Ba2SrH3O3Br3 in R3, no. 146
functional: HSE06 hybrid DFT
remark: doubtful: it includes the strain energy of another functional's geometry
mixing energy relative to SrHOBr and BaHOBr in the P3m1 structure: -3.521 meV per atom